cubic AsGa, Pt$_{\mathrm{Ga}}$ center, charge -2, spin 1/2, about Cs symmetry, nucleus: As with 1 Pt at 2.42 Å and 3 Ga at 2.43 to 2.44 Å, 2.42 Å from the atom with the most spin / PBEsol on HSE06 geometries (remark: the isotropic part lacks core polarization; in a test radical the isotropic part was over 25% off the all-electron value) / Fermi contact hyperfine constant of ⁷⁵As 354 MHz / ⁷⁵As anisotropic hyperfine constant b (A∥ = a + 2b) 44.7 MHz